## Sr$_9$Cd$_4$Bi$_9$ (space group Pbam, #55), under biaxial strain of +2% in the (010) plane, other dimensions fixed
HSE06 results
calculated band gap E$_g$: 0.0 eV

## rhombohedral BiInCs2I6 (space group #146)
B3LYP results
calculated band gap E$_g$: 1.3 eV

## Cu$_2$SiP$_2$ (space group I$\bar{4}$2d, #122)
SOGGA11-X results
calculated band gap E$_g$: 0.4 eV

## ReMo$_3$S$_7$Se (space group P3m1, #156)
HSE06+D3(BJ) results
calculated band gap E$_g$: 0.0 eV

## MoS$_2$ (space group P$\bar{6}$m2, #187), at 2 gigapascals
AK13 results
calculated band gap E$_g$: 1.2 eV

## Cd$_2$ZnSSe$_2$ (space group Cmc2$_1$, #36), -1.2% axial strain in the [100] direction
PBEsol results
calculated band gap E$_g$: 0.9 eV

## Pd$_9$Ni$_2$Se (space group P4/mmm, #123), same cell size and shape as Pd$_9$Ni$_2$Te
HSE06 results
calculated band gap E$_g$: 0.0 eV

## FeGa$_3$ (space group P4$_2$/mnm, #136)
HSE06 results
calculated band gap E$_g$: 1.0 eV

## MoCo$_3$ (space group Pmmn, #59)
LDA results
calculated band gap E$_g$: 0.0 eV

## CaNi$_4$In$_2$Sn (space group R$\bar{3}$m, #166)
HSE06 results
calculated band gap E$_g$: 0.0 eV

## BaLaFe$_2$O$_5$ (space group P4/mmm, #123), ferromagnetic
HSE06 results
calculated band gap E$_g$: 0.0 eV

## HfV$_2$N (space group P4/nmm, #129)
HSE12s+SOC results
calculated band gap E$_g$: 0.0 eV

## Li2AgF3 (space group P-3m1), at 6 GPa
EV93 results
calculated band gap E$_g$: 2.6 eV

## TlGaSSe (space group P63mc)
r2SCAN+D3(BJ) results
calculated band gap E$_g$: 0.4 eV

## tetragonal Bi2SnMg (space group #122), at 6 GPa
revPBE0 results
calculated band gap E$_g$: 0.9 eV

## CaGaF$_5$ (space group Immm, #71)
HSE06 results
calculated band gap E$_g$: 8.4 eV

## Ga6AlN3Sb4 (space group Imm2), on the lattice of Ga6AlN3As4
HSE06 results
calculated band gap E$_g$: 0.0 eV

## C$_4$S$_6$ (space group P2$_1$/c, #14)
HSE06+D3(BJ) results
calculated band gap E$_g$: 2.3 eV

## C20H16Br2 (space group P-1), at 3 GPa
DD-r2SCANH results
calculated band gap E$_g$: 5.0 eV

## BaRh$_2$O$_6$ (space group P$\bar{3}$1m, #162)
PBEsol results
calculated band gap E$_g$: 0.0 eV

## V$_5$Pd$_2$ (space group I4/mmm, #139)
mBEEF results
calculated band gap E$_g$: 0.0 eV

## TaCoNiTi (space group F$\bar{4}$3m, #216)
v2-sregTM results
calculated band gap E$_g$: 0.0 eV

## TaCo$_4$Au (space group F$\bar{4}$3m, #216), ferromagnetic
HSEsol results
calculated band gap E$_g$: 0.0 eV

## Sc$_4$IrAg$_2$Zn (space group R$\bar{3}$m, #166), at 12 gigapascals
r2SCAN+SOC results
calculated band gap E$_g$: 0.0 eV